Calculated properties

According to PBEsol, Hg4Se3Te (space group No. 156) (using the Cd4Se3Te cell parameters) has a bulk modulus K of 54 GPa.